Simulation summary

Formula; Symmetry; System; Functional; Remark; Result
ordered Mg0.4Zn0.6S0.8Te0.2; R3m; +1.5% isotropic strain within the (0001) plane; optB88-vdW; -; calculated direct gap Eg,dir 0.241 eV
NaCaAs; F-43m; -; LDA; -; average volume per atom 26 Å³/atom
Ba2Nb2O7; C2/m; at 16 GPa; r2SCAN; without LO-TO splitting; ω_max(Γ) 854 cm⁻¹
Rh3Zn2Sb; P-3m1; uniaxial strain ε = +1% along [11-20]; r2SCAN; -; lowest zone-centre optic mode frequency (negative when imaginary) 102.0 cm⁻¹